DFT results

We ran HSE on mercury(II) telluride (P63/mmc) (under 2 GPa) (remark: doubtful: it relaxed to a cell whose proportions differ from the given one's by over 8%) and found that its DOS within ~0.2 eV of EF is 0.311 states/eV per atom and its ⟨vF⟩ is 1.967 10⁵ m/s.
When MoIrNi (P21/m) is calculated with DFT-LDA, the DOS within ~0.2 eV of EF is 0.760 states/eV per atom.
When Mn2PdNiSb2 (R3m) (+2% (0001) biaxial strain) is calculated with GGA-PBEsol, the DOS within ~0.2 eV of EF is 0.280 states/eV per atom, the near-EF spin polarization is 74.13 %, the largest atomic spin magnetic moment is 3.779 Bohr magnetons, the E_strain is 7.504 meV per atom and the mean in-plane stress (negative in compression) is 3.404 GPa.
When TiWNiAl5 (P2) (+3% uniaxial strain along [010], other dimensions held) is calculated with r²SCAN, the DOS within ~0.2 eV of EF is 0.592 states/eV per atom, the E_strain is 12.11 meV per atom and the axial stress under uniaxial loading (tensile positive) is 8.602 GPa.
When Y2Cu2In (P4/mbm) (+0.8% uniaxial strain parallel to [110]) is calculated with optB88-vdW, the DOS within ~0.2 eV of EF is 0.804 states/eV per atom.
We ran PBEsol+D3 on TlAlPAs (I41md) and found that its DOS within ~0.2 eV of EF is 0.368 states/eV per atom.
When D022 niobium trialuminide ((110) biaxial strain, ε∥ = +2%, ε⊥ = 0) is calculated with DFT-LDA, the DOS within ~0.2 eV of EF is 0.168 states/eV per atom, the ⟨vF⟩ is 2.883 10⁵ m/s, the E_strain is 13.04 meV per atom and the mean in-plane stress (negative in compression) is 6.600 GPa.
We ran DFT-LDA on HfZr4MoSi4 (P4/m) and found that its DOS within ~0.2 eV of EF is 0.496 states/eV per atom.
We ran HSE on TaPt (Pm-3m) and found that its DOS within ~0.2 eV of EF is 1.075 states/eV per atom and its ⟨vF⟩ is 5.104 10⁵ m/s.
We ran GAM on RuCo2NiSi2 (P3m1) and found that its DOS within ~0.2 eV of EF is 0.809 states/eV per atom, its near-EF spin polarization is -36.04 % and its largest atomic spin magnetic moment is 0.628 Bohr magnetons.
We ran PBEsol+SOC on Hf4MoIr3 (I4/mmm) and found that its DOS within ~0.2 eV of EF is 0.396 states/eV per atom.
When WOS (P4/nmm) is calculated with GGA-PBEsol, the DOS within ~0.2 eV of EF is 0.451 states/eV per atom, the elastic constant C11 is 234.5 GPa, the elastic constant C12 is 188.8 GPa, the elastic constant C13 is 10.76 GPa, the elastic constant C33 is 34.40 GPa and the elastic constant C44 is -2.02 GPa.
When Mg4YSe5 (I4/mmm) (on the lattice of Mg4ScSe5) is calculated with GGA-PBEsol, the DOS within ~0.2 eV of EF is 0.179 states/eV per atom.
When h-ZrRuP (P-62m) is calculated with GGA-PBEsol (remark: doubtful: the average over energy may be far from the value at the Fermi level itself, and can even change the other way), the DOS within ~0.2 eV of EF is 0.634 states/eV per atom.
When La2Mo2C3 (C2/m) (using the Y2Mo2C3 cell parameters) is calculated with TPSS, the DOS within ~0.2 eV of EF is 0.447 states/eV per atom.
When In2Ni3As (R-3m) (using the Mg2Ni3As cell parameters) is calculated with HSE, the DOS within ~0.2 eV of EF is 0.252 states/eV per atom.
We ran LAK on RuRhFe2P4 (Pm) (remark: doubtful) and found that its DOS within ~0.2 eV of EF is 0.202 states/eV per atom, its near-EF spin polarization is -38.55 % and its largest atomic spin magnetic moment is 1.178 Bohr magnetons.
We ran HSE on Fe6PtNi2 (P-3m1) and found that its DOS within ~0.2 eV of EF is 0.358 states/eV per atom, its near-EF spin polarization is -38.47 % and its largest atomic spin magnetic moment is 3.336 Bohr magnetons.
We ran DFT-LDA on NiAgAl3 (Cm) (on the lattice of NiAgIr3) and found that its DOS within ~0.2 eV of EF is 0.401 states/eV per atom.
We ran AM05 on V3B4 (Immm) (+3% shear deformation between [001] and [010]) and found that its DOS within ~0.2 eV of EF is 0.410 states/eV per atom.
When NbCrN (P4/nmm) is calculated with SOGGA, the DOS within ~0.2 eV of EF is 0.374 states/eV per atom.
We ran GGA-PBEsol on WRhNi2 (I4/mmm) (-0.5% (100) biaxial strain) (remark: doubtful: the average over energy may be far from the value at the Fermi level itself, and can even change the other way) and found that its DOS within ~0.2 eV of EF is 0.705 states/eV per atom.
When B19 TiPd (Pmma) (+1% uniaxial strain along [001], other dimensions held) is calculated with GGA-PBEsol, the DOS within ~0.2 eV of EF is 1.157 states/eV per atom, the ⟨vF⟩ is 2.986 10⁵ m/s, the E_strain is 1.135 meV per atom and the axial stress under uniaxial loading (tensile positive) is 2.562 GPa.
We ran HSE on Ta3Ti2W3 (Immm) (+1.6% uniaxial strain along [001], other dimensions held) and found that its DOS within ~0.2 eV of EF is 0.675 states/eV per atom, its E_strain is 4.224 meV per atom and its axial stress under uniaxial loading (tensile positive) is 4.915 GPa.
When GeBiSe (C2/m) (on the lattice of GeSbSe) is calculated with DFT-LDA, the DOS within ~0.2 eV of EF is 0.188 states/eV per atom.
We ran optB86b-vdW on TaCo2 (Fd-3m) and found that its DOS within ~0.2 eV of EF is 1.470 states/eV per atom, its near-EF spin polarization is -11.67 % and its largest atomic spin magnetic moment is 0.234 Bohr magnetons.
We ran PBEsol+SOC on CoCd (P6/mmm) (ferromagnetic alignment) and found that its DOS within ~0.2 eV of EF is 0.767 states/eV per atom, its largest atomic spin magnetic moment is 1.382 Bohr magnetons and its maximum on-site orbital magnetic moment (absolute value) is 0.084 Bohr magnetons.
When VTaCTe2 (P3m1) is calculated with LDA (VWN), the DOS within ~0.2 eV of EF is 0.387 states/eV per atom.
We ran r²SCAN on TiFe2Al (P4/mmm) (-0.75% (100) biaxial strain) and found that its DOS within ~0.2 eV of EF is 0.869 states/eV per atom, its ⟨vF⟩ is 2.066 10⁵ m/s, its near-EF spin polarization is -76.40 %, its largest atomic spin magnetic moment is 0.558 Bohr magnetons, its E_strain is 1.034 meV per atom and its mean in-plane stress (negative in compression) is -2.211 GPa.
When Y4N3 (R-3m) is calculated with r²SCAN, the DOS within ~0.2 eV of EF is 0.236 states/eV per atom.
When V3NiN (Pm-3m) (using the V3PtN cell parameters) is calculated with HSE (remark: doubtful: the cells may be in different spin or electronic states, so their differences needn't come from the stated change), the DOS within ~0.2 eV of EF is 0.302 states/eV per atom.
When Ti2PtSe6 (C2/m) (under 4.5 GPa) is calculated with rVV10, the DOS within ~0.2 eV of EF is 0.254 states/eV per atom.